DFT results

| Formula | Symmetry | Method | Volume [Å³ per atom] |
|---|---|---|---|
| Rh3Ti4 | R-3 | r²SCAN | 15 |